Crystal, Symmetry, Case, Method, Remark, Result
orthorhombic La2Cu2O5, No. 55, +2.4% biaxial strain parallel to (001), DFT (LDA), -, density of states within about 0.4 eV of the Fermi level 0.251 states/eV per atom
monoclinic ordered Sn0.75Si0.75Ge0.5C, No. 8, +0.8% biaxial strain parallel to (001), DFT-r2SCAN, -, "density of states within about 0.4 eV of the Fermi level 0.110 states/eV per atom; energy relative to the unstrained cell 1.488 meV/atom; mean in-plane stress, positive in tension 1.899 GPa"
hexagonal PbRuO3, No. 194, with the lattice vectors of BaRuO3, DFT-PBEsol, -, density of states within about 0.4 eV of the Fermi level 0.603 states/eV per atom; spin polarisation near the Fermi level -7.04 %; largest spin moment on one atom 1.020 μB
trigonal CoAuCu4Sn6, No. 164, -, DFT-r2SCAN, -, density of states within about 0.4 eV of the Fermi level 0.412 states/eV per atom
tetragonal IrNi12Ga3, No. 123, -, MS-PBEl, -, density of states within about 0.4 eV of the Fermi level 0.821 states/eV per atom; spin polarisation near the Fermi level -29.50 %; largest spin moment on one atom 0.568 μB
SnSiC4P8, P-43m, -, r2SCAN+D3(BJ), -, density of states within about 0.4 eV of the Fermi level 0.561 states/eV per atom
trigonal Pb3Nb2TiO9, No. 164, -, DFT-r2SCAN, -, density of states within about 0.4 eV of the Fermi level 0.307 states/eV per atom
trigonal ordered Hf0.8Zr0.2S1.8Te0.2, No. 156, +1% biaxial strain parallel to (0001), HSE06+D3(BJ), -, density of states within about 0.4 eV of the Fermi level 0.147 states/eV per atom
orthorhombic MoNbS4, No. 59, with the lattice vectors of MoReS4, mBEEF, -, density of states within about 0.4 eV of the Fermi level 0.487 states/eV per atom
VW3Se8, Pmm2, "-1.5% biaxial strain in the (010) plane, other dimensions held", r2SCAN+rVV10, -, density of states within about 0.4 eV of the Fermi level 0.286 states/eV per atom
trigonal InBi4Se7, No. 164, -, r2SCAN-L, "doubtful: the average over energy may be far from the value at the Fermi level itself, and can even change the other way", density of states within about 0.4 eV of the Fermi level 0.239 states/eV per atom
orthorhombic ordered TaW0.25Mo0.75, No. 69, -, r2SCAN-L, -, density of states within about 0.4 eV of the Fermi level 0.811 states/eV per atom
orthorhombic ordered NiAl0.5In0.5, No. 51, +3.6% [010]/[100] shear strain, r2SCAN+SOC, -, density of states within about 0.4 eV of the Fermi level 0.439 states/eV per atom
tetragonal ordered FeS0.5Te0.125Se0.375, No. 107, +2.4% strain applied along the [100] axis, r2SCAN+D3(BJ), -, "density of states within about 0.4 eV of the Fermi level 0.637 states/eV per atom; energy relative to the unstrained cell 2.765 meV/atom; uniaxial stress, positive in tension 2.306 GPa"
monoclinic ZrTaSn2Se8, No. 10, -, r2SCAN+rVV10, -, density of states within about 0.4 eV of the Fermi level 0.229 states/eV per atom
orthorhombic Fe3MnPtNi7, No. 47, -, DFT-HSE06, -, density of states within about 0.4 eV of the Fermi level 0.217 states/eV per atom; spin polarisation near the Fermi level -12.47 %; largest spin moment on one atom 4.114 μB